1. lanthanum dicarbide [Fm-3m, No. 225], in the unit cell of LaN2: r2SCAN average nearest-neighbour interatomic distance 2.527 angstrom, avg. NN distance at the C site (4 neighbors) 2.527 angstrom
2. ScFe5 [P6/mmm, No. 191], [1-100], [11-20] shear strain component = +4.5%: r2SCAN average nearest-neighbour interatomic distance 2.491 angstrom, maximum first-shell bond length around iron 2.515 angstrom
3. Co2Pt2NiAl [C2/m, No. 12], spin spiral with a rotation angle of 120°: PBEsol average nearest-neighbour interatomic distance 2.551 angstrom
4. Ta3NbRu3Co [Amm2, No. 38], [100], [001] shear strain component = +1.5%: r2SCAN average nearest-neighbour interatomic distance 2.601 angstrom, shortest center-to-vertex distance in the Ta coordination polyhedron 2.495 angstrom, maximum first-shell bond length around tantalum 3.188 angstrom